DFT results

formula	case	method	remark	isotropic hyperfine coupling constant A_iso of the 17O nucleus with the most spin density, charge state 0 [MHz]
Sc on Hf's site near the interface of monoclinic HfO2(001) on amorphous SiO2	site 1.1 Å inside monoclinic HfO2, counted from interface 2, coordinated to 7 O	HSE	one site in one model; this method missed its lab check	-101.2